According to r²SCAN-D4//PBE0-D3(BJ), the gas-phase reaction In(OiPr)3 + H2S → In(OiPr)2(SH) + iPrOH (remark: not checked against measurements; the saddle lies below the separated products; the reactants first form a complex; the barrier from the reactants' complex may be much higher) has a one-step activation enthalpy at 298 K relative to the separated reactants of -52.5 kJ mol⁻¹.
At the HSE06 on r²SCAN geometries level, a Zn atom (neighbours O at 2.00, 2.02 and 2.06 Å; nearest metal Zn at 2.72 Å; 2.1 Å from the defect) at an O vacancy (charge +1; the missing O was bonded to 1 Ga and 3 Zn; nearest metals Zn at 1.8 Å, Zn at 2.1 Å, Zn at 2.3 Å, Ga at 2.7 Å and Zn at 2.9 Å) in a-In–Ga–Zn–O with cation ratio In:Ga:Zn = 1:3:6 (remark: a learned potential made the glass; this form is never the stable one in HSE06) shows a s-channel spin population in the atom's projector augmented-wave sphere of 0.076 electrons, an on-site p spin magnetisation within the PAW radius of 0.060 electrons and a d contribution to the atomic spin moment inside the PAW sphere of 0.002 electrons.